Simulation summary

We ran MS0 on ScAl2BN4 [P2/m] (on the lattice of GaAl2BN4) and found that its theoretical smallest direct gap is 2.306 eV.